First-principles data

Q: What does r2SCAN ΔSCF on r2SCAN+rVV10 geometries give for a Ta atom (bonded to 5 Cl, and to 2 N of the surface) of intact adsorbed TaCl5 on bare GaN(10-10) surface (coverage 1.01 × 10¹⁴ cm⁻²) (remark: not checked against measurements; partly dissociated, with a bond stretched by over 18%; less sure for a transition metal in a compound)?
A: The initial-state part of BE(Ta 4f7/2) − BE(4f7/2 of Ta bonded to 5 Cl in TaCl5 gas) is -0.50 eV.